Computed values

Au5In (space group No. 123) was studied in AM05, where its N(E) within ~0.2 eV of EF equals 0.362 states/eV per atom.

ordered Hg0.6Cd0.4Te (space group No. 166) (lattice fixed to that of Hg3Zn2Te5) was studied in r2SCAN (remark: doubtful: the k-mesh, or the interpolation on it, may be too coarse), where its N(E) within ~0.2 eV of EF equals 0.424 states/eV per atom.

Within HSE06, BaZrAs2 (space group P63/mmc) is found to have a N(E) within ~0.2 eV of EF of 0.101 states/eV per atom.

Within GFN1-xTB (tight binding), Ge2SiC (space group No. 166) (at 1.5 GPa) is found to have a N(E) within ~0.2 eV of EF of 0.508 states/eV per atom.

Mg2Y3Sn (space group No. 164) (lattice fixed to that of Mg2Y3Al) was studied in mBEEF, where its N(E) within ~0.2 eV of EF equals 0.588 states/eV per atom.

Within SCAN, Sr2PtCoSi2 (space group P-4m2) (-1.6% biaxial strain in the (001) plane) is found to have a N(E) within ~0.2 eV of EF of 0.332 states/eV per atom.

InBi (space group No. 129) (-1% axial strain in the [110] direction) was studied in r²SCAN-L (remark: doubtful: the k-mesh, or the interpolation on it, may be too coarse), where its N(E) within ~0.2 eV of EF equals 0.264 states/eV per atom and its ⟨vF⟩ equals 6.031 10⁵ m/s.

CrV2MoN4 (space group No. 164) (+1% (0001) biaxial strain) was studied in PBEsol, where its N(E) within ~0.2 eV of EF equals 0.387 states/eV per atom, its strain energy equals 3.877 meV atom⁻¹ and its average in-plane normal stress (+ tensile, − compressive) equals 7.356 GPa.